## TaSn2 (P6422)
LDA results
remark: doubtful: it includes the strain energy of another functional's geometry
ΔEf: 0.0 eV per atom

## CoGe2 (Cmce)
PBEsol results
ΔEf: -0.2 eV per atom

## Pt5CdSi (P4/mmm)
LDA+SOC results
ΔEf: -0.4 eV per atom

## ZrTe (Fm-3m)
PET-OMAD-S (machine-learned potential) results
ΔEf: -0.5 eV per atom

## AgAl (Pm-3m)
TPSS results
ΔEf: 0.0 eV per atom

## Cs2NaInClF5 (I4mm)
r2SCAN results
ΔEf: -2.8 eV per atom

## RePd5Ge (P4/mmm)
PBEsol results
ΔEf: -0.1 eV per atom

## NaErO2 (I41/amd)
PBEsol results
ΔEf: -2.7 eV per atom

## Hf4Pt4TlInSb2 (I-4)
PBEsol results
ΔEf: -0.9 eV per atom

## Cd4HgSTe4 (R3m)
r2SCAN results
ΔEf: -0.5 eV per atom

## Mg4MnSe4Te (I-4)
BEEF-vdW results
remark: doubtful: it includes the strain energy of another functional's geometry
ΔEf: -1.0 eV per atom

## TlRbK2Cl4 (P2/m)
WC results
ΔEf: -1.7 eV per atom

## Sr2NbO4 (I4/mmm)
SCAN+rVV10 results
ΔEf: -3.2 eV per atom

## Sr2YInTe4 (P2/m)
HSE06 results
ΔEf: -1.5 eV per atom

## CaAl2Te4 (P-42m)
mBEEF results
ΔEf: -0.8 eV per atom

## Pd4ZnAg2 (Immm)
HSE06 results
ΔEf: -0.3 eV per atom

## Cu3AsSSe3 (Cm)
r2SCAN results
remark: doubtful: it includes the strain energy of another functional's geometry
ΔEf: -0.2 eV per atom

## Co3Ni3Cu (Cm)
r2SCAN results
ΔEf: 0.0 eV per atom

## Nb3TeI7 (P3m1)
r2SCAN+rVV10 results
remark: doubtful: it includes the strain energy of another functional's geometry
ΔEf: -0.9 eV per atom

## Sr2PtLi (R3m)
HSE06 results
ΔEf: -0.5 eV per atom

## La2Au6Si (P-3m1)
vdW-DF3-opt2 results
ΔEf: -0.6 eV per atom

## WMg6 (Fm-3m)
MS-PBEl results
ΔEf: 0.4 eV per atom

## Nb3Se2 (I4/mmm)
SOGGA results
remark: doubtful: it includes the strain energy of another functional's geometry
ΔEf: -0.7 eV per atom

## Ni2Al3 (I4/mmm)
rSCAN results
remark: doubtful: it includes the strain energy of another functional's geometry
ΔEf: -0.5 eV per atom
observed: Ni2Al3 (hexagonal, P-3m1): formation enthalpy = -282.4 kJ/mol (298 K)

## Ru2CoPt4Ti (P4/mmm)
PET-OMat-S (machine-learned potential) results
remark: not the ground state
ΔEf: -0.3 eV per atom

## TiSn2Se6 (R-3)
r2SCAN+D3(BJ) results
ΔEf: -0.7 eV per atom

## LuAu2O4 (I41/a)
PBEsol results
ΔEf: -1.4 eV per atom

## TaTi5 (P6/mmm)
HSE06 results
remark: doubtful: it includes the strain energy of another functional's geometry
ΔEf: 0.0 eV per atom

## Ni7Sn3 (C2/m)
MACE-MPA-0 (machine-learned potential) results
ΔEf: -0.2 eV per atom

## MoCrGaC (P-3m1)
RPA@r2SCAN results
ΔEf: -0.2 eV per atom

## InAl3N3Sb (P3m1)
RPA@r2SCAN results
ΔEf: -1.0 eV per atom

## Sc4TiCd5 (P4/mmm)
optB88-vdW results
remark: doubtful: it includes the strain energy of another functional's geometry
ΔEf: -0.3 eV per atom